Calculations on PbHfSiO5 (C2/c, no. 15) (at the lattice parameters of CaHfSiO5) with MS2 yield a directional harmonic mean hole mass ⟨1/m_h*⟩⁻¹ of 1.029 m0.
With TASK, we obtain for CO2 (Pbcn) (remark: doubtful) a directional harmonic mean hole mass ⟨1/m_h*⟩⁻¹ of 4.230 m0.
Calculations on K2I3Br (C2/m) with TASK (remark: doubtful) yield a directional harmonic mean hole mass ⟨1/m_h*⟩⁻¹ of 2.055 m0.
Calculations on CdS (R3m) with r2SCAN meta-GGA yield a directional harmonic mean hole mass ⟨1/m_h*⟩⁻¹ of 0.380 m0. In the lab, CdS (P63mc) shows a hole mass of 0.8 m_e (density-of-states).
Calculations on Bi2SbGaS6 (R3m) with r2SCAN+D4 yield a directional harmonic mean hole mass ⟨1/m_h*⟩⁻¹ of 1.068 m0.
With TPSS, we obtain for Ba2PbTe3 (P-3m1) (-2% biaxial strain in the (0001) plane) a directional harmonic mean hole mass ⟨1/m_h*⟩⁻¹ of 0.679 m0.
With DFT (PBEsol), we obtain for ordered Sc0.5Al0.5N (Pca21, no. 29) a directional harmonic mean hole mass ⟨1/m_h*⟩⁻¹ of 0.543 m0.
With TASK, we obtain for RaSb2O6 (P-31m, no. 162) (remark: doubtful) a directional harmonic mean hole mass ⟨1/m_h*⟩⁻¹ of 2.559 m0.
With DFT (PBEsol), we obtain for Pb2SnTiO6 (Fm-3m, no. 225) (+2.25% equibiaxial strain in (001), other strain components zero) (remark: doubtful) a directional harmonic mean hole mass ⟨1/m_h*⟩⁻¹ of 0.510 m0.
Calculations on Al6N5As (R3, no. 146) (biaxial ε_∥ = -0.5%, (0001) plane) with TASK yield a directional harmonic mean hole mass ⟨1/m_h*⟩⁻¹ of 0.812 m0.
With r2SCAN meta-GGA, we obtain for CsKPH5 (Cm, no. 8) a directional harmonic mean hole mass ⟨1/m_h*⟩⁻¹ of 1.647 m0.
With r2SCAN+D3(BJ), we obtain for C12H4N2Te2 (P-1, no. 2) (remark: doubtful) a directional harmonic mean hole mass ⟨1/m_h*⟩⁻¹ of 3.029 m0.
With DFT-LDA, we obtain for BaAl2HfO6 (R32, no. 155) a directional harmonic mean hole mass ⟨1/m_h*⟩⁻¹ of 1.050 m0.
Calculations on CsScTe2 (P63/mmc) with rev-vdW-DF2 yield a directional harmonic mean hole mass ⟨1/m_h*⟩⁻¹ of 0.348 m0.
Calculations on KGdSSe (R3m, no. 160) with DFT (PBEsol) yield a directional harmonic mean hole mass ⟨1/m_h*⟩⁻¹ of 0.433 m0 and a largest on-site spin moment of 6.776 μB.
Calculations on CaPbMo2O8 (I-4, no. 82) with DFT-LDA yield a directional harmonic mean hole mass ⟨1/m_h*⟩⁻¹ of 1.990 m0.